Simulation summary

PBEsol predicts that Ge substituting for Sn in Sr2SnF8 (space group C2/m) (1 in 4) has a substitution energy of 0.06 eV.

HSE06 gives a substitutional Te impurity at the S site (next to 2 Al) in AcAlS3 (space group C2/m) (substitution level 1/18) (remark: doubtful: it includes the strain energy of another functional's geometry) a substitution energy of 1.93 eV.

r²SCAN gives Li substituting for Cu (site 1 of 4) in Cu10Sn3 (space group P63/m) (1 in 20) a substitution energy of -0.81 eV.

MACE-MPA-0 (machine-learned potential) predicts that a substitutional Ta impurity at the Hf site (site 2 of 2) in TiHf2NbO8 (space group Pmm2) (substitution level 1/4) has a substitution energy of 2.52 eV.

HSE06+D3(BJ) predicts that a substitutional Sb impurity at the Se site (site 3 of 4) in Hf2ZrSnSe8 (space group P2/m) (substitution level 1/16) (remark: doubtful: it includes the strain energy of another functional's geometry) has a substitution energy of 2.00 eV.

WC predicts that a substitutional vanadium impurity at the Ta site in ZrTiTa2Si8 (space group C2) (substitution level 1/6) (remark: doubtful: it includes the strain energy of another functional's geometry) has a substitution energy of 0.14 eV.

HSE06 gives a substitutional In impurity at the Ag site (next to 7 Ag and 6 Cu) in Ag5Cu3 (space group Pmm2) (substitution level 1/20) a substitution energy of -0.37 eV.

r²SCAN gives Ba substituting for Cs in CsRb3Cu2P2 (space group Pm) (1 in 4) (remark: doubtful) a substitution energy of 0.19 eV.

r²SCAN predicts that Pb substituting for Sb in ZrSbSe (space group C2/m) (1 in 10) has a substitution energy of 0.92 eV.

PBEsol gives a substitutional Hg impurity at the Ga site (next to 3 P and 1 Sb) in Ga2Al2P3Sb (space group Pm) (substitution level 1/8) a substitution energy of 1.30 eV.

MACE-MPA-0 (machine-learned potential) gives a substitutional Cd impurity at the Al site (13-fold site) in TiFe2Al5 (space group I4/mmm) (substitution level 1/20) (remark: doubtful: it relaxed to a cell whose proportions differ from the given one's by over 8%) a substitution energy of 1.79 eV.

HSE06 gives Rh substituting for Pt (next to 12 Pt) in Pt7Cu (space group Fm-3m) (1 in 28) a substitution energy of -0.03 eV.

PBEsol predicts that a substitutional Ag impurity at the Ni site in Zr2PdNiCu2In2 (space group P-4m2) (substitution level 1/4) has a substitution energy of 0.58 eV.

r²SCAN gives a substitutional Te impurity at the Sb site (site 2 of 2) in Rb3KAg2Sb2 (space group Pm) (substitution level 1/8) (remark: doubtful) a substitution energy of -0.14 eV.

r²SCAN+SOC predicts that a substitutional Au impurity at the Pt site in L11 PtCu (space group R-3m) (substitution level 1/16) (remark: doubtful: it includes the strain energy of another functional's geometry) has a substitution energy of 0.38 eV.

PBEsol gives a substitutional C impurity at the B site in AlB2-type ScB2 (substitution level 1/16) a substitution energy of 0.41 eV.